DFT results

At the r²SCAN+rVV10 level, Ta(NMe2)5 adsorbed on Ge(100)-(2×1), with one H on each dimer atom (molecularly adsorbed at 0.78 per nm²) (remark: at best metastable, as a reacted form is lower in r2SCAN+rVV10) shows a minimum non-bonding separation of adsorbate Ta from surface H of 3.00 Å and a largest Ta-N bond length change upon adsorption of 0.012 Å.